DFT results

| crystal | system | theory | remark | shortest Rh-Si distance (adsorbate Rh, surface Si) [Å] | shortest O-Si distance (adsorbate O, surface Si) [Å] | shortest C-Si distance (adsorbate C, surface Si) [Å] | maximum Rh-C bond length within the adsorbate [Å] | maximum C-O bond length within the adsorbate [Å] | rhodium–oxygen bond length in the adsorbate [Å] |
|---|---|---|---|---|---|---|---|---|---|
| Rh(hfac)(CO)2 adsorbed on Rh(111) precovered with 10.2 Si per nm² | 1.57 nm² cell, hfac: hexafluoroacetylacetonate | rev-vdW-DF2 | the surface itself rearranges | 2.39 | 1.67 | 2.06 | 1.95 | 1.47 | 2.22 |